The 193Ir Mössbauer effect in tetragonal Y2NiIr4Ga3 intermetallic (space group P-4m2, no. 115) was studied in r²SCAN, where its mean isomer shift δ with respect to metallic iridium equals 0.53 mm/s.

The 193Ir Mössbauer effect in monoclinic Ba2Ir2ZnSn3 intermetallic (space group Cm, no. 8) was studied in r²SCAN, where its mean isomer shift δ with respect to metallic iridium equals 0.06 mm/s.

Within r²SCAN, the 193Ir Mössbauer spectrum of FeRu2Ir6 (space group C2/m) is found to have a mean isomer shift δ with respect to metallic iridium of 0.45 mm/s.

Within r²SCAN, the 193Ir Mössbauer spectrum of Sr3Ir4Ga2 (space group C2/m) is found to have a mean isomer shift δ with respect to metallic iridium of 1.08 mm/s.

Within r²SCAN, the 193Ir Mössbauer effect in orthorhombic YIr5Si2 (yttrium iridium silicide) (space group Immm, no. 71) is found to have a mean isomer shift δ with respect to metallic iridium of 0.04 mm/s.

The 193Ir Mössbauer effect in tetragonal Sc2HfIr3 intermetallic (space group P4/mmm, no. 123) was studied in r²SCAN, where its mean isomer shift δ with respect to metallic iridium equals 1.18 mm/s.

Within r²SCAN, the 193Ir Mössbauer spectrum of ZrTaIr2 (space group Amm2) is found to have a mean isomer shift δ with respect to metallic iridium of 1.60 mm/s.

The 193Ir Mössbauer spectrum of Zr2Ir5Ga (space group Pbam) was studied in r²SCAN, where its mean isomer shift δ with respect to metallic iridium equals 0.29 mm/s.